strontium calcium zirconium oxide (SrCaZr2O6) [P4/mmm] (on the lattice of BaCaZr2O6) was studied in DFT-PBE, where its calculated energy gap equals 3.3 eV. Zn4SSe2Te [Pmm2] (+2% uniaxial strain along [100]) was studied in DFT-PBEsol, where its calculated energy gap equals 1.0 eV.